{"compound": "a-InGaZnO (In:Ga:Zn = 5:1:6)", "system": "O atom (neighbours Zn at 1.96 Å (which has 4 O), Zn at 2.02 Å (4 O), Zn at 2.08 Å (3 O), In at 2.26 Å (6 O); 2.35 Å from the defect) at an O vacancy (charge 0; the missing O was bonded to 4 Zn; nearest metals Zn at 1.6 Å, Zn at 1.6 Å, Zn at 1.7 Å, Zn at 2.1 Å and Ga at 3.5 Å)", "method": "r2SCAN with a full core hole", "remark": "such values missed their lab check; a learned potential made the glass", "O K-edge XAS onset shift vs. the same atom in the defect-free structure [eV]": -0.03, "O K-edge XAS centroid shift vs. the same atom in the defect-free structure [eV]": 0.04}
{"compound": "amorphous Ga-Zn oxide (Ga:Zn = 1:1)", "system": "O atom (of a hydroxyl; neighbours Ga at 1.89 Å (which has 4 O), Ga at 2.15 Å (5 O); H at 0.999 Å; 1.0 Å from the defect) at interstitial H (charge +1; as a hydroxyl; nearest metals Ga at 2.4 Å, Zn at 2.6 Å, Zn at 2.6 Å, Ga at 2.6 Å and Zn at 2.7 Å)", "method": "r2SCAN with a full core hole", "remark": "such values missed their lab check; a learned potential made the glass", "O K-edge XAS onset shift vs. the same atom in the defect-free structure [eV]": 1.48, "O K-edge XAS centroid shift vs. the same atom in the defect-free structure [eV]": 1.04}
{"compound": "amorphous In-Ga-Zn oxide (In:Ga:Zn = 1:3:6)", "system": "O atom (of a hydroxyl; neighbours Ga at 1.96 Å (which has 5 O), Zn at 2.00 Å (4 O); H at 0.976 Å; 0.98 Å from the defect) at interstitial H (charge +1; as a hydroxyl; nearest metals Ga at 2.4 Å, Zn at 2.6 Å, Zn at 2.6 Å, Ga at 2.8 Å and Zn at 3.1 Å)", "method": "r2SCAN with half a core hole", "remark": "such values missed their lab check; a learned potential made the glass", "O K-edge XAS onset shift vs. the same atom in the defect-free structure [eV]": 2.22, "O K-edge XAS centroid shift vs. the same atom in the defect-free structure [eV]": 1.60}
{"compound": "a-InGaZnO (In:Ga:Zn = 2:3:1)", "system": "O atom (neighbours In at 2.08 Å (which has 5 O), In at 2.08 Å (6 O), Zn at 2.15 Å (5 O), In at 2.50 Å (5 O); 3.76 Å from the defect) at an O vacancy (charge 0; the missing O was bonded to 3 In and 1 Ga; nearest metals In at 1.7 Å, In at 2.3 Å, Ga at 2.5 Å, Ga at 2.8 Å and In at 2.8 Å)", "method": "LAK with a full core hole on r2SCAN geometries", "remark": "such values missed their lab check; a learned potential made the glass", "O K-edge XAS onset shift vs. the same atom in the defect-free structure [eV]": -1.20, "O K-edge XAS centroid shift vs. the same atom in the defect-free structure [eV]": -0.33}
{"compound": "amorphous Ga-Zn oxide (Ga:Zn = 2:1)", "system": "O atom (of a hydroxyl; neighbours Ga at 1.92 Å (which has 4 O), Ga at 1.94 Å (5 O); H at 0.990 Å; 0.99 Å from the defect) at interstitial H (charge +1; as a hydroxyl; nearest metals Ga at 2.4 Å, Ga at 2.4 Å, Ga at 2.6 Å, Ga at 2.9 Å and Ga at 2.9 Å)", "method": "r2SCAN with half a core hole", "remark": "such values missed their lab check; a learned potential made the glass; includes a lasting rearrangement of the glass", "O K-edge XAS onset shift vs. the same atom in the defect-free structure [eV]": 1.85, "O K-edge XAS centroid shift vs. the same atom in the defect-free structure [eV]": 1.33}
{"compound": "a-InGaZnO (In:Ga:Zn = 1:4:1)", "system": "O atom (neighbours Ga at 1.91 Å (which has 5 O), Zn at 2.12 Å (4 O), In at 2.12 Å (5 O), In at 2.37 Å (6 O); 2.41 Å from the defect) at an O vacancy (charge +2; the missing O was bonded to 2 Ga and 1 Zn; nearest metals Ga at 1.9 Å, Zn at 2.1 Å, Ga at 2.6 Å, Ga at 3.4 Å and Ga at 3.4 Å)", "method": "LAK with a full core hole on r2SCAN geometries", "remark": "such values missed their lab check; a learned potential made the glass; includes a lasting rearrangement of the glass", "O K-edge XAS onset shift vs. the same atom in the defect-free structure [eV]": 0.26, "O K-edge XAS centroid shift vs. the same atom in the defect-free structure [eV]": -0.07}
{"compound": "amorphous In-Ga-Zn oxide (In:Ga:Zn = 3:2:1)", "system": "O atom (neighbours Ga at 1.92 Å (which has 4 O), Ga at 1.96 Å (4 O), Ga at 1.97 Å (4 O), In at 2.45 Å (6 O); 2.22 Å from the defect) at an O vacancy (charge +2; the missing O was bonded to 1 In and 2 Ga; nearest metals Ga at 1.9 Å, Ga at 2.1 Å, In at 2.1 Å, In at 3.3 Å and Ga at 3.5 Å)", "method": "LAK with a full core hole on r2SCAN geometries", "remark": "such values missed their lab check; a learned potential made the glass; includes a lasting rearrangement of the glass", "O K-edge XAS onset shift vs. the same atom in the defect-free structure [eV]": 0.43, "O K-edge XAS centroid shift vs. the same atom in the defect-free structure [eV]": 0.00}
{"compound": "amorphous InGaZnO4 cooled from the melt at 270 K/ps", "system": "O atom (neighbours Ga at 1.82 Å (which has 4 O), Zn at 1.95 Å (4 O), In at 2.09 Å (3 O); 2.6 Å from the defect) at an O vacancy (charge 0; the missing O was bonded to 1 In and 3 Zn; nearest metals In at 1.4 Å, Zn at 1.7 Å, Zn at 2.1 Å, Zn at 2.4 Å and Ga at 3.7 Å)", "method": "r2SCAN with half a core hole", "remark": "such values missed their lab check; a learned potential made the glass", "O K-edge XAS onset shift vs. the same atom in the defect-free structure [eV]": -0.08, "O K-edge XAS centroid shift vs. the same atom in the defect-free structure [eV]": -0.06}
{"compound": "amorphous In-Ga-Zn oxide (In:Ga:Zn = 4:1:1)", "system": "O atom (neighbours Ga at 1.82 Å (which has 4 O), In at 2.08 Å (5 O), In at 2.11 Å (4 O); 2.57 Å from the defect) at an O vacancy (charge 0; the missing O was bonded to 2 In and 1 Ga; nearest metals In at 1.3 Å, In at 1.9 Å, Ga at 2.6 Å, Zn at 3.1 Å and In at 3.9 Å)", "method": "r2SCAN with a full core hole", "remark": "such values missed their lab check; a learned potential made the glass", "O K-edge XAS onset shift vs. the same atom in the defect-free structure [eV]": -0.11, "O K-edge XAS centroid shift vs. the same atom in the defect-free structure [eV]": -0.26}
{"compound": "amorphous In-Zn oxide (In:Zn = 1:1)", "system": "O atom (neighbours Zn at 2.03 Å (which has 4 O), In at 2.18 Å (4 O), In at 2.42 Å (5 O), In at 2.42 Å (6 O); 2.07 Å from the defect) at an O vacancy (charge +2; the missing O was bonded to 1 In and 2 Zn; nearest metals Zn at 2.0 Å, Zn at 2.1 Å, In at 2.2 Å, Zn at 3.4 Å and Zn at 3.6 Å)", "method": "r2SCAN with a full core hole", "remark": "such values missed their lab check; a learned potential made the glass", "O K-edge XAS onset shift vs. the same atom in the defect-free structure [eV]": -1.15, "O K-edge XAS centroid shift vs. the same atom in the defect-free structure [eV]": -0.72}
{"compound": "a-InGaZnO (In:Ga:Zn = 1:3:2)", "system": "O atom (of a hydroxyl; neighbours Ga at 1.95 Å (which has 5 O), Ga at 1.99 Å (5 O); H at 0.974 Å; 0.97 Å from the defect) at interstitial H (charge +1; as a hydroxyl; nearest metals Ga at 2.5 Å, Ga at 2.5 Å, Ga at 3.3 Å, Zn at 3.4 Å and Ga at 3.5 Å)", "method": "r2SCAN with half a core hole", "remark": "such values missed their lab check; a learned potential made the glass", "O K-edge XAS onset shift vs. the same atom in the defect-free structure [eV]": 2.03, "O K-edge XAS centroid shift vs. the same atom in the defect-free structure [eV]": 0.76}
{"compound": "indium zinc oxide (amorphous, 1 In per 2 Zn)", "system": "O atom (neighbours Zn at 2.07 Å (which has 3 O), Zn at 2.07 Å (4 O), Zn at 2.11 Å (5 O), Zn at 2.13 Å (5 O), Zn at 2.32 Å (5 O); 2.67 Å from the defect) at an O vacancy (charge 0; the missing O was bonded to 4 Zn; nearest metals Zn at 1.4 Å, Zn at 1.6 Å, Zn at 1.7 Å, Zn at 2.3 Å and Zn at 3.1 Å)", "method": "r2SCAN with half a core hole", "remark": "such values missed their lab check; a learned potential made the glass", "O K-edge XAS onset shift vs. the same atom in the defect-free structure [eV]": -0.48, "O K-edge XAS centroid shift vs. the same atom in the defect-free structure [eV]": -0.09}
{"compound": "a-InGaZnO (In:Ga:Zn = 3:1:1)", "system": "O atom (of a hydroxyl; neighbours Ga at 1.88 Å (which has 4 O), Zn at 2.15 Å (5 O), In at 2.32 Å (6 O); H at 1.023 Å; 1.02 Å from the defect) at interstitial H (charge +1; as a hydroxyl; nearest metals In at 2.5 Å, Ga at 2.6 Å, Zn at 2.6 Å, In at 2.6 Å and In at 2.7 Å)", "method": "r2SCAN with half a core hole", "remark": "such values missed their lab check; a learned potential made the glass", "O K-edge XAS onset shift vs. the same atom in the defect-free structure [eV]": 2.23, "O K-edge XAS centroid shift vs. the same atom in the defect-free structure [eV]": 2.04}
{"compound": "indium gallium oxide (amorphous, 1 In per 1 Ga)", "system": "O atom (neighbours Ga at 2.01 Å (which has 4 O), In at 2.17 Å (5 O), In at 2.19 Å (6 O), In at 2.22 Å (5 O); 1.63 Å from the defect) at an O vacancy (charge +2; the missing O was bonded to 4 In; nearest metals In at 2.1 Å, In at 2.2 Å, In at 2.2 Å, In at 2.2 Å and Ga at 3.4 Å)", "method": "LAK with a full core hole on r2SCAN geometries", "remark": "such values missed their lab check; a learned potential made the glass", "O K-edge XAS onset shift vs. the same atom in the defect-free structure [eV]": 0.11, "O K-edge XAS centroid shift vs. the same atom in the defect-free structure [eV]": -0.26}
{"compound": "a-InGaZnO (In:Ga:Zn = 1:2:1)", "system": "O atom (of a hydroxyl; neighbours Zn at 2.06 Å (which has 4 O), In at 2.20 Å (6 O), In at 2.32 Å (6 O); H at 0.983 Å; 0.98 Å from the defect) at interstitial H (charge +1; as a hydroxyl; nearest metals Zn at 2.4 Å, Ga at 2.4 Å, In at 2.6 Å, In at 2.6 Å and In at 2.7 Å)", "method": "r2SCAN with a full core hole", "remark": "such values missed their lab check; a learned potential made the glass", "O K-edge XAS onset shift vs. the same atom in the defect-free structure [eV]": 2.16, "O K-edge XAS centroid shift vs. the same atom in the defect-free structure [eV]": 0.92}